DFT (r2SCAN) predicts that the (10-10) surface plane of hexagonal ZnS [P63mc] (Zn5S5 termination above Zn6S6, from the bulk band edges) has an electron affinity of 3.83 eV. In the lab, ZnS (cubic, F-43m) shows an electron affinity of 3.9 eV (298 K).
r2SCAN+rVV10 predicts that the (001) surface plane of monoclinic Ce3Al2I2 [C2/m] (I termination above I and Ce) has a work function of 3.31 eV.